HSE06 predicts that Nb8Co4SnSb3 (Cm) (-1.2% biaxial strain in the (100) plane) has a D(E) averaged from about 0.4 eV below to about 0.4 eV above E_F of 0.396 states/eV per atom, an E_strain of 5.311 meV/atom and an average in-plane stress (tensile positive) of -4.106 GPa. r²SCAN+rVV10 predicts that Hf4ZrTi3O4 (Cm) (under biaxial strain of +1.6% in the (010) plane) has a D(E) averaged from about 0.4 eV below to about 0.4 eV above E_F of 0.323 states/eV per atom.